{"formula": "Rb2N3I (100) surface", "sg": "P4/mbm", "case": "6.2 Å film", "xc": "PET-OMAD-S (machine-learned potential)", "surface energy [J/m2]": 0.14}
{"formula": "ZrTi2Nb6 (100) surface", "sg": "C2/m", "case": "9.6 Å film", "xc": "r²SCAN", "surface energy [J/m2]": 2.48}
{"formula": "BaAl2Te4 (101) surface", "sg": "P4/nbm", "case": "5.2 Å film", "xc": "PBEsol", "surface energy [J/m2]": 0.24}
{"formula": "MgLa2NbO6 (11-20) surface", "sg": "R-3", "case": "8.6 Å film", "xc": "SevenNet-0 (machine-learned potential)", "surface energy [J/m2]": 0.74}
{"formula": "Mg3Y3CuZn2", "sg": "P-62m", "case": "(10-10) surface, 19.2 Å film", "xc": "AM05", "remark": "doubtful: it includes the strain energy of another functional's geometry", "surface energy [J/m2]": 1.50}
{"formula": "Ir2CuAl4 (0001) surface", "sg": "R-3m", "case": "13.3 Å film", "xc": "HSE06", "remark": "doubtful: it includes the strain energy of another functional's geometry", "surface energy [J/m2]": 1.67}
{"formula": "Y3RhNi", "sg": "P21/m", "case": "(010) surface, 7.9 Å film", "xc": "r²SCAN", "surface energy [J/m2]": 1.22}
{"formula": "Sc2Hf3N4 (10-10) surface", "sg": "P-3m1", "case": "8.3 Å film", "xc": "r²SCAN", "surface energy [J/m2]": 2.81}
{"formula": "SrMgCu2Zn2 (11-20) surface", "sg": "P-3m1", "case": "8.6 Å film", "xc": "PBEsol", "surface energy [J/m2]": 1.03}
{"formula": "SrPt3Si2 (10-10) surface", "sg": "P63/mmc", "case": "3.6 Å film", "xc": "PBEsol", "surface energy [J/m2]": 1.64}
{"formula": "Ba2SiO4 (010) surface", "sg": "P21/m", "case": "8.5 Å film", "xc": "r2SCAN+D4", "surface energy [J/m2]": 0.73}
{"formula": "Na2HgSe2 (110) surface", "sg": "I4/mmm", "case": "9.0 Å film", "xc": "PBEsol", "surface energy [J/m2]": 0.15}
{"formula": "SmTl (110) surface", "sg": "Pm-3m", "case": "13.7 Å film", "xc": "PBEsol", "surface energy [J/m2]": 0.70}
{"formula": "La2PtPd2 (001) surface", "sg": "Immm", "case": "12.1 Å film", "xc": "r²SCAN", "surface energy [J/m2]": 1.40}
{"formula": "NiMoO4 (110) surface", "sg": "Cmcm", "case": "9.4 Å film", "xc": "r2SCAN+rVV10", "remark": "doubtful: it includes the strain energy of another functional's geometry", "surface energy [J/m2]": 2.40}
{"formula": "Mo3Ru5 (11-20) surface", "sg": "P-6m2", "case": "5.5 Å film", "xc": "HSE06", "remark": "doubtful: it includes the strain energy of another functional's geometry", "surface energy [J/m2]": 3.03}
{"formula": "LaCo4B4 (001) surface", "sg": "P42/n", "case": "5.6 Å film", "xc": "PBEsol", "surface energy [J/m2]": 2.78}
{"formula": "Ag4Cu3 (001) surface", "sg": "C2/m", "case": "7.5 Å film", "xc": "SevenNet-0 (machine-learned potential)", "surface energy [J/m2]": 0.80}
{"formula": "ordered In0.5Al0.5P0.5As0.5 (010) surface", "sg": "Pmm2", "case": "10.2 Å film", "xc": "PBEsol", "surface energy [J/m2]": 0.76}
{"formula": "Pb3SnSe4 (110) surface", "sg": "P4/mmm", "case": "6.1 Å film", "xc": "PBEsol", "surface energy [J/m2]": 0.16}
{"formula": "SrCuCo2F8 (010) surface", "sg": "Cmmm", "case": "10.8 Å film", "xc": "MACE-MPA-0 (machine-learned potential)", "surface energy [J/m2]": 0.29}
{"formula": "BaSrPBr (11-20) surface", "sg": "R3m", "case": "9.0 Å film", "xc": "PBEsol", "surface energy [J/m2]": 0.64}
{"formula": "ordered Mg0.5Zn0.5Se0.75Te0.25 (010) surface", "sg": "Cm", "case": "6.3 Å film", "xc": "HSE06", "surface energy [J/m2]": 0.41}
{"formula": "Ga3PAs2 (010) surface", "sg": "Cmc21", "case": "10.2 Å film", "xc": "PBEsol+D3(BJ)", "remark": "doubtful: it includes the strain energy of another functional's geometry", "surface energy [J/m2]": 0.87}